First-principles data

When a C atom (bonded to 3 H and C) of intact adsorbed BuSH on clean, distorted cubic TaN(100) surface (adsorbate coverage of 0.65 per nm²) is calculated with PBEsol ΔSCF on r²SCAN+rVV10 geometries (remark: its lab check passed, but had no case like this; the thin slab distorts; the surface is metastable, as it has a lower form; the slab is probably too thin, so it may be 0.4 eV off; the hole is probably overscreened in this small cell), the EB(C 1s) (EF = 0, calibrated to one experimental line) is 285.73 eV.